Simulation summary

r2SCAN predicts that B2 VFe has a theoretical density of 7.00 g/cm3, a signed distance to the hull of all other phases (positive above) of 55 meV/atom, an E_coh of 4.72 eV/atom and an electronic DOS g(EF) of 0.83 per eV per atom.
r2SCAN gives BaHf2O5 (#140) a theoretical density of 8.80 g/cm3, a signed distance to the hull of all other phases (positive above) of 241 meV/atom and an E_coh of 7.09 eV/atom.